Computed values

Na₄RuIrO₆ in C2, monoclinic, uniaxially strained by +1.5% along [100] / HSE06@PBE / magnetic moment: 0.25 Bohr magnetons per atom
Pt₅Ni₃ in Cmm2, orthorhombic, ε_biax = +2% in the (100) plane, all other strains zero / LDA / magnetic moment: 0.42 Bohr magnetons per atom